Computed values

one Hf atom replacing In in the vicinity of the bixbyite-type In2O3(001)/amorphous Al2O3 interface (3.7 Å into the bixbyite In2O3 from interface 1) was studied in HISS (remark: one site in one model; shallow levels aren't counted), where its energetically favoured charge state throughout the energy gap of In2O3 in the bixbyite structure equals 1 e.